First-principles data

Compound; Symmetry; Case; Theory; Remark; Result
orthorhombic VCo₂O₅; Pnnm; -; r2SCAN+U; -; "shear modulus 36 GPa; Young's modulus 94 GPa"
antiperovskite ZnFe₃N(310) slab; -; -; r2SCAN; -; surface energy 1.68 J/m2
ZrNbMoS5; P3; -; r2SCAN+rVV10; -; volume 19.3 Å³/atom
rhombohedral silver antimony selenide (AgSbSe₂); R3̄m; (011̄2) surface; r2SCAN+D4; -; surface energy 0.39 J/m2
monoclinic PtIr₂RuW; Cm; -; r2SCAN; -; volume 14.5 Å³/atom
hexagonal Mn₅Zn₃O₈; P6₃mc; -; r2SCAN+U; -; "gain of a non-collinear order over the lowest collinear one 7.5 meV per magnetic atom; gain of a non-collinear order with the crystal held 9.2 meV per magnetic atom; gain of a non-coplanar order over the lowest flat or collinear one 0.0 meV per magnetic atom; gain of the lowest order found, collinear or not, over the try's own 7.5 meV per magnetic atom; angle between the nearest spins that lie on no one line 120 °; net moment per magnetic atom with spins free to turn 0.50 μB"
tetragonal In₂AsN; I4/mcm; -; r2SCAN+rVV10; -; energy of formation 0.03 eV/atom
orthorhombic SmCs₃Sb₂; Ibam; -; HSE06; 4f levels left out; calculated band gap 1.43 eV